Calculated properties

At the Boltzmann equation in the hybrid HSE06, with Sn's mass set to 47.9 level, monoclinic O₆Se₂Sn in P2₁/c (temperature: 300, grain: 50, mass of: Sn, mass: 47.9) shows an average κ_L at 300 K (HSE06 BTE, one element's mass modified) of 4.41 W/(m K), a κ_L along the highest-κ_L direction with one element's mass modified (BTE, HSE06, 300 K) of 5.64 W/(m K), a HSE06 Boltzmann-transport lattice thermal conductivity κ_l along the poorest-conducting direction at 300 K after mass substitution on one element of 3.30 W/(m K), a κ_ph along the most conductive direction divided by κ_ph along the least conductive at 300 K (Peierls–Boltzmann equation, HSE06, one element's mass artificially changed) of 1.71, an average κ_L without isotope scattering at 300 K (HSE06 BTE, one element's mass modified) of 4.44 W/(m K) and a mean relative phonon linewidth at 300 K (BTE, HSE06, one element's mass changed) of 2.02 %.